{"formula": "ZrTi2N3", "sg": "P-3m1", "case": "neutral Zr-on-Ti antisite, 24-atom cell", "xc": "WC", "DOS within ~0.4 eV of E_F [states/eV per atom]": 0.369}
{"formula": "1T-titanium diselenide", "case": "selenium-site arsenic (As_{Se}), with 25% arsenic", "xc": "PBE+D3(BJ)", "DOS within ~0.4 eV of E_F [states/eV per atom]": 0.413}
{"formula": "TaNb3C2N2", "sg": "No. 6", "case": "carbon-site boron (B_{C}) (next to 4 Nb and 2 Ta), with 12.5% boron", "xc": "PBEsol", "DOS within ~0.4 eV of E_F [states/eV per atom]": 0.523}
{"formula": "Pt3Al", "sg": "I4/mcm", "case": "neutral Pt vacancy (site 1 of 2), 32-atom cell", "xc": "PBEsol", "DOS within ~0.4 eV of E_F [states/eV per atom]": 0.544}
{"formula": "TaNbN", "sg": "No. 8", "case": "neutral tantalum self-interstitial (Ta_{i}), 27-atom supercell", "xc": "PBE", "DOS within ~0.4 eV of E_F [states/eV per atom]": 0.467}
{"formula": "delafossite PdCoO2", "sg": "No. 166", "case": "cobalt-site iron (Fe_{Co}), substituted fraction x = 1/7", "xc": "PBE", "DOS within ~0.4 eV of E_F [states/eV per atom]": 0.423, "spin polarization near the Fermi level [%]": -22.88, "total spin moment per cell [μB]": 0.832, "maximum spin magnetic moment on a single atom [μB]": 0.962}
{"formula": "Si4GeC3", "sg": "No. 215", "case": "silicon-site phosphorus (P_{Si}), with 12.5% phosphorus", "xc": "PBEsol", "DOS within ~0.4 eV of E_F [states/eV per atom]": 0.078}
{"formula": "NiCuSi", "sg": "No. 216", "xc": "PBE+SOC", "DOS within ~0.4 eV of E_F [states/eV per atom]": 0.477}
{"formula": "TaVS4", "sg": "No. 187", "xc": "PBE+D3(BJ)", "DOS within ~0.4 eV of E_F [states/eV per atom]": 0.529, "spin polarization near the Fermi level [%]": -14.06, "maximum spin magnetic moment on a single atom [μB]": 0.814}
{"formula": "dihafnium sulfide", "sg": "No. 194", "case": "neutral missing sulfur atom (V_{S}), 24-atom supercell", "xc": "PBE", "DOS within ~0.4 eV of E_F [states/eV per atom]": 0.478}
{"formula": "PtInGa", "sg": "F-43m", "case": "Pd substituting for Pt, 1 in 8", "xc": "PBE", "DOS within ~0.4 eV of E_F [states/eV per atom]": 0.425}
{"formula": "NbW2CN2", "sg": "P-6m2", "case": "neutral W vacancy, 24-atom cell", "xc": "LDA", "DOS within ~0.4 eV of E_F [states/eV per atom]": 0.240}
{"formula": "TaNbCN", "sg": "No. 25", "case": "nitrogen-site oxygen (O_{N}), with 25% oxygen", "xc": "PBEsol", "DOS within ~0.4 eV of E_F [states/eV per atom]": 0.444}
{"formula": "TiWCS", "sg": "No. 187", "xc": "PBE", "DOS within ~0.4 eV of E_F [states/eV per atom]": 0.436}
{"formula": "CSi9", "sg": "No. 119", "case": "neutral missing silicon atom (V_{Si}) (site 5 of 5), 50-atom supercell", "xc": "GFN1-xTB (tight binding)", "DOS within ~0.4 eV of E_F [states/eV per atom]": 0.110}
{"formula": "HfTiV2O8", "sg": "No. 21", "xc": "AM05", "DOS within ~0.4 eV of E_F [states/eV per atom]": 0.433, "spin polarization near the Fermi level [%]": 87.68, "maximum spin magnetic moment on a single atom [μB]": 0.954}